Calculated properties

crystal; system; theory; remark; standard deviation over sites of the formation energy (charge -1) [eV]
O-site H (H_O) in a low-density amorphous InGaZnO4 model (4.75 g/cm³); Fermi level at the conduction-band minimum, relative to ½O2 and ½H2; DD-PBE0; "a learned potential made the glass; not checked against measurements; some of its traps are shallow in r2SCAN, and may ionise in a larger cell"; 0.54